r2SCAN+rVV10 gives one scandium atom on an unsupported, defect-free monolayer of 1T-ZrS2 (remark: not checked against measurements; assumes that the spin changes freely) a barrier to pass through the sheet from where it lands of 2.94 eV.
r2SCAN gives zinc- and hafnium-codoped wurtzite AlN, with 8.33% and 8.33% of cation sites occupied, respectively ((0001)-oriented film at +1% biaxial strain, single Al40Zn4Hf4N48 special quasirandom structure) (remark: the same calculation in r2SCAN+rVV10 missed its lab check) an electromechanical coupling kt² of 10.6 %.
r2SCAN gives the (103) twin boundary in monoclinic HfO2 (remark: a lower structure may exist; may depend on the cell's size) a shortest Hf-Hf distance of 3.19 Å, a shortest Hf-O distance of 1.98 Å and a shortest O-O distance of 2.44 Å.
ωB97M-V/SMD//B3LYP-D4 predicts that the aqueous cleavage of the Si-N bond of SiCl(OH)2-NHSiH3 (a cluster model of nitride with leftover Cl) by H3PO4 (3 additional explicit H₂O, etchant at 1 mol L⁻¹, associative reaction path) (remark: this method missed its lab check; the change with temperature is unreliable; ωB97M-V's Si-N barriers are far below those from measured etch rates) has a Gibbs energy barrier at 80 °C (largest rise from the reactants or any minimum reached first) of 50.8 kJ/mol, a log10 of the Eyring rate per bond in s⁻¹ (80 °C, 1 mol/L of etchant) of 5.4, a Gibbs energy barrier at 160 °C (largest rise from the reactants or any minimum reached first) of 68.4 kJ/mol and a log10 of the Eyring rate per bond in s⁻¹ (160 °C, 1 mol/L of etchant) of 4.7.
CCSD(T)//ωB97X-D3(BJ) gives gaseous ZnMe(nBu) (name: butyl(methyl)zinc) (remark: not checked against measurements) an adiabatic ionization energy of 8.37 eV.
ωB97M-V/SMD//B3LYP-D4 gives the first transition state in the aqueous cleavage of the B-O bond of B(OH)2-OSi(OH)3 (a cluster model of borosilicate glass) by water (helped by acetic acid) (3 further explicit waters, etchant at 1 mol/L, associative path; at this point: B-O forms) a B-O Wiberg bond order (bond to the leaving group) of 0.85, an intrinsic atomic orbital charge on the central B of 0.92 e, an intrinsic atomic orbital charge on the leaving O of -0.88 e and a B-O Wiberg bond order (forming bond) of 0.28.
a collision-limit estimate on ωB97M-V//PBE0-D3(BJ) predicts that the gas-phase reaction TiI → Ti + I (remark: not checked against measurements; a ground state's spin is unsure) has a log10 of an upper bound on the high-pressure rate constant in s⁻¹ (200 °C) of -15.7, a log10 of an upper bound on the high-pressure rate constant in s⁻¹ (300 °C) of -10.4 and a log10 of an upper bound on the high-pressure rate constant in s⁻¹ (400 °C) of -6.7.
r2SCAN+rVV10 on rescaled rev-vdW-DF2 geometries gives outward diffusion of C at the W(110) surface (1.8 C atoms/nm², from its most stable site 2.15 to 4.3 Å deep to that up to 2.15 Å deep) an overall barrier (without zero-point energy) of 1.82 eV.
r2SCAN + a Boltzmann size-effect model predicts that CaCu2Si2 in I4/mmm (monocrystalline with (001) top facet, current flow in the plane of that facet and normal to [100], zero surface specularity) (remark: not checked against measurements; its bulk resistivity comes from a calculation that missed its lab check) has a square-wire resistivity at 295 K (5 nm wide) of 39.9 μΩ cm, a square-wire resistivity at 295 K (10 nm wide) of 24.3 μΩ cm and a square-wire resistivity at 295 K (20 nm wide) of 16.5 μΩ cm.
r2SCAN ΔSCF predicts that the Al-F pair (Al_Si–F_i) in diamond cubic silicon (charge 0, atom: Al with 1 F at 1.79 Å and 3 Si at 2.39 Å, part of the defect) (remark: such values missed their lab check, which had only other elements; one k-point can split like atoms by about 0.3 eV) has a core-level Al 2p binding-energy shift (relative to Al on Si's site at charge -1) of 1.32 eV, an initial-state part of the Al 2p shift (relative to Al on Si's site at charge -1) of 1.08 eV and a final-state (screening) part of the Al 2p shift (relative to Al on Si's site at charge -1) of 0.24 eV.
RPBE gives a Co substitutional on Al (Co_Al) in B2 nickel monoaluminide (remark: not checked against measurements) a relaxation volume of -2.3 Å³, a local moment on the solute of 1.4 μB, a change in the total moment from the defect of 1.7 μB, a slope of the formation energy with tensile biaxial strain in the (001) plane of 15 meV/% and a slope of the formation energy with tensile strain under uniaxial stress along [100] of 5 meV/%.
rev-vdW-DF2 on r2SCAN+rVV10 geometries gives the reaction Si-N + HF → Si-F + H-N of one molecule with one Si-N bond in glassy Si3N4 (for one 1.78 Å Si–N bond chosen for its low-energy transition state, attacked Si coordinated by 4 N, leaving N by 3 Si, Si–N–Si angles 116° and 125° to that bond) (remark: not checked against measurements; a learned potential made the glass) an energy of the molecule beside the bond before it reacts (relative to the free gas and the empty glass) of 0.25 eV.
harmonic transition-state theory on r2SCAN+rVV10//rev-vdW-DF2 gives *SiFN(CH3)2 → *SiN(CH3)2 + *F on the Ni/Si-terminated NiSi(111) facet (remark: the same calculation in rev-vdW-DF2 missed its lab check on barriers) a log10 of the backward rate constant in s⁻¹ (300 °C, per site at unit coverages) of 0.9.
transition-state theory on r2SCAN+rVV10 predicts that tricarbonyl(1,3-cyclohexadiene)ruthenium adsorbed on a full inhibitor layer of butylphosphonic acid (bound by BuPO3H2 + OH* → PC4H10O3* + H2O; 0.7 per nm²) on methylated amorphous SiO2 as a model for SiOCH, with 2.8 Si–CH3 nm⁻² and 1.4 OH nm⁻² (1.45 nm² supercell) (remark: not checked against measurements; one patch of a glass that a learned potential made; the slab may have a lower form; with estimated vibrations) has a Arrhenius activation energy of molecular desorption (250 °C) of 0.57 eV, a log10 of the prefactor of molecular desorption in s⁻¹ (250 °C) of 18.1, a log10 of the rate constant of molecular desorption in s⁻¹ (150 °C) of 11.3 and a log10 of the rate constant of molecular desorption in s⁻¹ (250 °C) of 12.6.
r2SCAN with semicore states predicts that an O atom (bonded to 3 Zn at 1.91 to 1.94 Å) in amorphous mixed oxide of indium, gallium and zinc in the atomic proportions 1:1:4 (melt-quench model no. 2, without defects) (remark: such values missed their lab check; a learned potential made the glass) has a quadrupole coupling C_Q of ¹⁷O of -3.86 MHz.
r2SCAN gives the Al vacancy (V_Al) in Zr3Al in Pm-3m a relaxation volume (216-site supercell) of -1.9 Å³ and a distance from the vacant site to the nearest Zr atom of 3.14 Å.
ωB97M-V//r2SCAN+rVV10 with a CCSD(T) cluster correction gives the reaction H(g) + F* → HF(g) (abstraction by a radical) at a surface C atom at a step's edge on H-covered 4H-SiC(0001) with bilayer steps, apart from the reacting sites (co-adsorbed H on an adjacent C, slab supercell with 2.62 nm² surface area per side) (remark: not checked against measurements) an adsorption energy before reaction (negative if bound) of 0.02 eV, a reaction energy (from the separated reactants to the separated products) of -1.84 eV, a reaction energy (from the separated reactants to the adsorbed products, before desorption) of -2.00 eV and a desorption energy of the gaseous product of 0.16 eV.
r2SCAN with half a core hole gives an O atom (neighbours Ga at 1.88 Å (which has 4 O), Ga at 1.89 Å (3 O), Ga at 1.92 Å (4 O); 3.01 Å from the defect) at an O vacancy (charge 0; the missing O was bonded to 1 In and 2 Ga; nearest metals Ga at 1.7 Å, In at 1.9 Å, Ga at 2.4 Å, In at 3.3 Å and Ga at 3.4 Å) in amorphous InGaZnO4 (cooled at 3 K/ps) (remark: such values missed their lab check; a learned potential made the glass) a shift of the onset of the O K-edge absorption (relative to the same atom without the defect) of 0.13 eV and a shift of the centroid of the O K-edge absorption (relative to the same atom without the defect) of 0.33 eV.
r2SCAN predicts that polar o-Hf0.5Zr0.5O2 with 12.5% of the cations replaced by La and 3.12% of the O sites left vacant as compensation ((001)-oriented film at +2% biaxial strain, single Hf14Zr14La4O62 special quasirandom structure) (remark: not checked against measurements; the polar phase is strongly distorted) has a lattice constant a of 5.414 Å, a lattice constant b of 5.228 Å and a lattice constant c of 5.112 Å.
r2SCAN+rVV10 predicts that Gd–Ti co-doped polar o-phase HfO2 (Pca2_1) with Gd on 12.5% and Ti on 6.25% of cation sites, compensated by vacancies on 3.12% of O sites (fully relaxed, one Hf26Gd4Ti2O62 SQS, uniform shift-across (SA) switching path through Pbcm, O passing through the cation planes) (remark: the polar phase is strongly distorted) has a mean travel of the anions relative to the cations of 0.756 Å and an effective charge of an anion over its travel of -2.01 e.
r2SCAN+rVV10//rev-vdW-DF2 predicts that the step from TiF4* + H* to TiF3* + HF* on the C49-TiSi2(021) slab terminated by silicon (axes chosen so that b > c > a) (remark: this method puts whole depositions too far uphill; the surface itself rearranges) has a reaction energy (each species adsorbed separately) of 0.51 eV.
HSE06 on r2SCAN+rVV10 geometries gives parallel-stacked bilayer BN (Ab Bc registry) (-1% in-plane biaxial strain, sites labeled bottom to top, uppercase for anions and lowercase for cations) (remark: not checked against measurements) a mean electrostatic potential at the upper layer's atoms minus the lower's of 101.4 mV.
optB88-vdW//rev-vdW-DF2 gives splitting of chemisorbed SiClF2 into adsorbed SiClF and a fluorine adatom on Si-terminated TaSi2(10-12) (remark: not checked against measurements) a reaction energy (each species adsorbed separately) of 0.36 eV.
LC-ωPBE-D3(BJ)/SMD//B3LYP-D4 gives the reaction of HF with Ge(OH)3–OSi(OH)3 (model compound for oxidized SiGe) that cleaves the Ge–O linkage in aqueous solution (3 additional explicit H₂O, etchant at 1 mol L⁻¹, associative reaction path) (remark: this method missed its lab check; the change with temperature is unreliable) a log10 of the Eyring rate per bond in s⁻¹ (80 °C, 1 mol/L of etchant) of 6.2.
r2SCAN-D4//ωB97X-D3(BJ) gives O atom loss from gaseous IrO2F to form IrOF (remark: not checked against measurements) a bond dissociation energy at 0 K of 4.77 eV.
transition-state theory on optB88-vdW//r2SCAN+rVV10 gives the reaction O-H* + RuCp2 → O-Ru(C5H5)* + CpH (RuCp2 = bis(cyclopentadienyl)ruthenium) on amorphous Al2O3 with 7.2 OH per nm² (1.11 nm² cell, gas at 10 Pa) (remark: not checked against measurements; one patch of a glass that a learned potential made; the slab has a lower form) a Arrhenius activation energy of desorption of the gaseous product (250 °C) of 0.85 eV and a log10 of the rate constant of desorption of the gaseous product in s⁻¹ (250 °C) of 10.4.
PBEsol predicts that a 3-atom Pd cluster on bare tetragonal W2N(001), of the β-Mo2N type (lowest form found, unreacted with the surface) (remark: the same calculation in r2SCAN+rVV10 missed its lab check; rests on an intact structure that is metastable against reacting with the surface; the surface is metastable, as it has a lower form) has a binding energy per atom against isolated adatoms (positive if bound) of -0.28 eV, an energy to detach one atom as an isolated adatom of 0.53 eV, an energy per atom relative to the bulk metal of -0.12 eV and a binding energy per atom against free atoms (positive if bound) of 4.57 eV.
detailed balance with unit sticking on rev-vdW-DF2 predicts that Al(N(CH3)2)2Cp adsorbed on Al/Ir-terminated IrAl(110) (remark: this method missed its lab check on binding energies) has a log10 of the desorption rate constant in s⁻¹ (200 °C) of -16.6, a log10 of the desorption rate constant in s⁻¹ (300 °C) of -10.0 and a log10 of the desorption rate constant in s⁻¹ (400 °C) of -5.4.
r2SCAN-D4//PBE0-D3(BJ) predicts that the gas-phase reaction BHMe2 → BMe2 + H (remark: not checked against measurements) has a bond dissociation enthalpy at 298 K of 411.5 kJ/mol.
B2GP-PLYP-D3(BJ)//ωB97X-D3(BJ) predicts that the gas-phase dissociative electron attachment e⁻ + AlH2(NEtMe) → AlH2 + NEtMe⁻ (remark: not checked against measurements) has a thermochemical threshold energy at 0 K of 3.47 eV.
r2SCAN+rVV10 gives the reaction Si-O + H2O → Si-OH + H-O of one molecule with one Si-O bond in amorphous SiO2 with one OH group to six Si (modelled as Si36O75H6) (at one 1.62 Å bond picked for a low product, with the attacked Si bonded to 4 O, and the leaving O to 2 Si at an angle of 152° to the bond, with the molecule beside it, before it reacts) (remark: the glass is a bond-switching model) a distance from the attacked Si to the leaving O of 1.62 Å, a distance from the attacked Si to the molecule's O of 4.59 Å, a distance from the molecule's O to the transferred H of 0.97 Å and a distance from the leaving O to the transferred H of 5.38 Å.
r2SCAN with semicore states predicts that a Ga atom (bonded to 4 O at 1.85 to 1.96 Å) in a-In-Ga-O (cation ratio In:Ga = 1:5) (melt-quench model no. 2, without defects) (remark: such values missed their lab check; a learned potential made the glass) has a quadrupole coupling C_Q of ⁷¹Ga of 30.1 MHz.